DFT results

[DFT (r2SCAN)] tetragonal PtRh₄SnZn₂ (No. 123): mean atoms-in-molecules (AIM) charge on Rh = -0.36 e, mean atoms-in-molecules (AIM) charge on Pt = -0.39 e, mean atoms-in-molecules (AIM) charge on Zn = 0.51 e, mean atoms-in-molecules (AIM) charge on Sn = 0.82 e
[DFT (r2SCAN)] tetragonal ordered MgGa₀.₅Al₀.₅ (No. 123): mean atoms-in-molecules (AIM) charge on Mg = 1.50 e, mean atoms-in-molecules (AIM) charge on Ga = -1.75 e, mean atoms-in-molecules (AIM) charge on Al = -1.25 e
[DFT (r2SCAN)] CsSbClF3 (I-42m): electron DOS effective mass = 7.1 m_0, electron effective density of states (Nc) at room temperature = 4.7e+20 cm⁻³, energy separation to the next conduction band = 0.00 eV, mh = 2.2 m_0, hole DOS effective mass = 4.0 m_0, Nv at room temperature = 2e+20 cm⁻³
[r²SCAN+rVV10] Pb(SeH)I (P63mc): electron band mass = 0.49 m_0
[DFT (r2SCAN)] hexagonal Ca₅Rh₃ (No. 193): mean Bader atomic volume of calcium = 15.3 Å³, mean Bader atomic volume of rhodium = 38.3 Å³
[DFT (r2SCAN)] Sc8Pd2Pt (C2/m): mean atoms-in-molecules (AIM) charge on Sc = 1.28 e, mean atoms-in-molecules (AIM) charge on Pd = -3.28 e, mean atoms-in-molecules (AIM) charge on Pt = -3.67 e
[r²SCAN shifted to the HSE06 gap] monoclinic Cr₂S₄V (No. 8): calculated energy difference ΔE (absorption onset minus band gap) = 0.16 eV, direct absorption edge (α = 10 μm⁻¹) = 1.28 eV, direct absorption coefficient at 589 nm = 17 per μm, ideal PCE at 0.5 μm absorber thickness (direct transitions only) = 27.5 %
[DFT (r2SCAN)] orthorhombic Ag₃Ga₂La (No. 65): La 5d orbital occupancy per atom = 2.2, La 5d-band center vs. EF (occupied states) = -2.25 eV, La 4f orbital occupancy per atom = 0.1, La 4f-band center vs. EF (occupied states) = -2.01 eV, Ag 4d orbital occupancy per atom = 9.7, Ag 4d-band center vs. EF (occupied states) = -5.31 eV